DFT results

Within SCAN, Pd8Hf (I4/mmm) (remark: doubtful: it includes the strain energy of another functional's geometry) is found to have a ΔE_f of -0.5 eV per atom.
Within HSE06+D3, carbon dioxide (R-3m) is found to have a computed lowest direct bandgap of 9.074 eV, a hole conductivity effective mass (directional harmonic mean) of 3.158 m_0, an arithmetic mean of the Voigt and Reuss shear moduli of 3.48 GPa, an E_VRH of 8.64 GPa, an elastic tensor component C11 of 12.22 GPa and an elastic tensor component C12 of 5.67 GPa. Experimentally, CO2 (solid, Pa-3) has a Young's modulus of 13.12 GPa (80 K).
layered perovskite strontium pyroniobate (Cmc2_1) was studied in r2SCAN meta-GGA (remark: doubtful), where its hole conductivity effective mass (directional harmonic mean) equals 1.985 m_0.
CaGa4O7 (C2/c) was studied in r2SCAN meta-GGA, where its a-axis lattice constant equals 13.15 Å, its cell parameter along the b axis equals 9.147 Å, its lattice parameter c equals 5.636 Å, its D_calc equals 4.366 g/cm³, its average nearest-neighbor distance equals 1.873 Å and its lattice parameter β (conventional cell) equals 104.8 deg.